Computed values

- lone Fe atom on a substrate-free pristine 1H-WS2 single layer, where it lands: r²SCAN+rVV10 Bader charge on the Fe atom 0.66 e, Hirshfeld spin moment of Fe 2.28 Bohr magnetons, net magnetic moment (spin) 2 Bohr magnetons, shortest iron–sulfur distance 2.14 angstrom, shortest iron–tungsten distance 2.54 angstrom
- two-atom system of uncharged Li and Te in free space, lowest electronic state found, classical scattering by the repulsive part of the potential, by centre-of-mass energy: scalar-relativistic LDA (remark: not checked against measurements) momentum transfer cross-section σ_mt at a collision energy of 100 eV 2.24 Å², momentum transfer cross-section σ_mt at a collision energy of 300 eV 1.19 Å², momentum transfer cross-section σ_mt at a collision energy of 1000 eV 0.499 Å², momentum transfer cross-section σ_mt at a collision energy of 3000 eV 0.199 Å²
- the product complex of the gas-phase ligand exchange Ga(C2H5)3 + BH3 → GaH(C2H5)2 + BH2CH2CH3, singlet: PBE0-D3(BJ)//ωB97X-D3(BJ) (remark: not checked against measurements) ΔH_298 with respect to the isolated reactants -166.8 kJ mol⁻¹
- heavily hydrogen-doped ZnO (P63mc, 6.25% of the oxygen replaced, 2.6×10²¹ dopant atoms/cm³), periodic array of neutral dopants, at the undoped r2SCAN lattice, site symmetry 3m, no spin-orbit coupling: LAK on r²SCAN geometries (remark: not checked against measurements; another form is close in energy, and other methods may prefer it) Fermi energy measured from the bottom of the conduction band in the dopant-free host with as many added electrons and a uniform neutralizing background 1.746 eV
- cubic titanium mononitride (Fm-3m, no. 225), unsupported (100) film with a thickness of 1.48 nm, made, 7 atomic layers: r2SCAN (remark: not checked against measurements) energy ΔE above the bulk crystalline phase (T = 0 K) 0.120 eV/atom, effective surface energy γ_eff at 0 K (excess energy per nominal area) 1.51 J/m^2
- gaseous GaOI, name: iodooxogallium: B2GP-PLYP-D3(BJ)//ωB97X-D3(BJ) (remark: not checked against measurements) vertical IE 9.98 eV, adiabatic ionisation potential (AIP) 9.74 eV, electron affinity E(optimized neutral) − E(optimized anion) 1.76 eV
- m-hafnium dioxide, defect pair of oxygen-site fluorine and hafnium-site tin, charge +1, on the O site with 3 Hf at 2.04 to 2.14 Å, atom: Hf with 6 O at 2.03 to 2.23 Å and 1 F at 2.16 Å, 2.2 Å from the defect: r²SCAN ΔSCF (remark: such values missed their lab check, which had only other elements; the frozen core may make Hf's shifts 10 to 20% too large) Hf 4f core-level shift relative to the perfect crystal 0.52 eV, initial-state component of the hafnium 4f XPS chemical shift, referenced to the defect-free host 0.49 eV, final-state contribution to the Hf 4f core-level shift relative to the perfect crystal 0.03 eV
- gaseous RhO, name: rhodium monoxide: ωB97M-V//ωB97X-D3(BJ) (remark: not checked against measurements) vertical IE 8.67 eV, adiabatic ionisation potential (AIP) 8.60 eV
- clean cobalt (0001) surface, ordered monolayer of the thiol C12H23F3S (R-SH → RS* + ½ H2, R = 12,12,12-trifluorododecyl), 3.17 molecules per nm², 1 per cell: BEEF-vdW on rev-vdW-DF2 geometries (remark: not checked against measurements) energy change per molecule on reaction of the gas with the uncoated surface (negative if energy is released) -2.00 eV, WF of the uncoated surface 5.14 eV
- Ga–Sb bond cleavage in Ga(OH)2(H2O)-SbH2 (a cluster model of GaSb) by H3PO4 in aqueous solution, 3 further explicit waters, etchant at 1 mol/L, a path on which the metal first binds the new group: r²SCAN-D4/SMD//B3LYP-D4 (remark: this method missed its lab check; includes the metal's uptake of water; the metal may hold too few waters) relative Gibbs energy of the pre-reactive complex (25 °C, separated reactants as zero) -32.2 kJ mol⁻¹, ΔG of TS1 for Ga-O bond formation at 25 °C with respect to the separate reactants 2.3 kJ mol⁻¹, relative free energy ΔG of IM1 at 25 °C (bond still intact, new ligand other than water at the metal centre, separated reactants taken as zero) -36.5 kJ mol⁻¹, Gibbs energy ΔG at 25 °C of transition state 2 (2 hydrogen transfers) referenced to infinitely separated reactants 42.2 kJ mol⁻¹, second-intermediate free energy referenced to the free reactants (bond not yet broken, entering group other than water bonded to the metal, 25 °C) 17.6 kJ mol⁻¹, Gibbs energy ΔG of the Ga–Sb bond-breaking transition state TS3 at 25 °C referenced to infinitely separated reactants 31.2 kJ mol⁻¹
- gaseous TeO2(OH)2, name: dihydroxodioxotellurium: ωB97M-V//ωB97X-D3(BJ) (remark: not checked against measurements) vertical IE 11.70 eV, adiabatic ionisation potential (AIP) 10.96 eV, E(neutral) − E(anion) with both at the neutral equilibrium geometry 1.12 eV, electron affinity E(optimized neutral) − E(optimized anion) 2.39 eV, anion VDE 3.89 eV
- reduced-density amorphous InGaZnO4 (ρ = 4.75 g cm⁻³), O atom (neighbours In at 2.10 Å (which has 5 O), In at 2.11 Å (5 O), In at 2.14 Å (4 O); 2.19 Å from the defect) at an O vacancy holding one H (charge -1; as H on metal; the missing O was bonded to 3 In; nearest metals In at 2.0 Å, In at 2.2 Å, In at 2.3 Å, Ga at 3.2 Å and Zn at 3.6 Å): HSE06 ΔSCF on r²SCAN geometries (remark: not checked against measurements; a learned potential made the glass; it may ionize in a larger cell; metals trap two of the electrons, and in HSE06 such forms are almost never as stable as charge +1; without the cell's charged background, about 0.2 eV higher per unit of positive charge) ΔE_B(O 1s) with respect to the pristine-film O average -1.33 eV